First-principles data

transition-state theory on ωB97M-V//r2SCAN+rVV10 gives the reaction C4H12NSi* + H2O → C4H13NOSi + H* at a full inhibitor layer of bis(dimethylamino)dimethylsilane (bound by SiMe2(NMe2)2 + H* → SiC4H12N* + C2H7N; 3.1 per nm²) on OH-terminated amorphous Ta₂O₅ (4.7 OH nm⁻²) (in-plane cell area 1.27 nm², pressure of the gas 10 Pa) (remark: r2SCAN+rVV10 missed its lab check on layers' densities and losses; a higher saddle may lie on the way; one patch of a glass that a learned potential made; the loss may only thin the layer; the slab has a lower form; with estimated vibrations) a log10 of net reaction events per site per second at 150 °C, disregarding competing reactions of -12.6, a log10 of net reaction events per site per second at 250 °C, disregarding competing reactions of -10.2, a log10 of net reaction events per site per second at 350 °C, disregarding competing reactions of -8.6 and a log10 of net reaction events per site per second at 450 °C, disregarding competing reactions of -7.4. RPBE//rev-vdW-DF2 gives the elementary step CHCCHO* + * → CHCCO* + H* on Cu(111) a transition-state energy relative to the adsorbed reactant of 1.09 eV and a saddle-point energy with respect to the gaseous reactant of 0.39 eV. harmonic transition-state theory on rev-vdW-DF2 predicts that the reaction Ru(dmbd)* → Ru* + dmbd* on Ru(10-11) (dmbd: 2,3-dimethylbutadiene) (remark: this method missed its lab check on barriers; an earlier saddle may be higher) has a 200 °C forward rate constant, log10(k/s⁻¹) of 8.0, a 300 °C forward rate constant, log10(k/s⁻¹) of 8.8, a 400 °C forward rate constant, log10(k/s⁻¹) of 9.3 and a lg(k_rev/s⁻¹) at 300 °C, site-normalised, unit coverages of 7.1. r2SCAN+rVV10 predicts that the 180° domain wall on (10-10) in wurtzite BN (the zigzag inversion boundary IDB*, at +2% biaxial strain across the polar axis) (remark: not checked against measurements; small changes of the gap are unreliable) has a calculated E_gap (of a single domain, on the supercell's k-mesh) of 5.99 eV, a calculated E_gap (with the walls, on the supercell's k-mesh) of 5.90 eV, a valence band edge relative to the single-domain value of 0.00 eV and a CBM shift with respect to the single domain of -0.08 eV.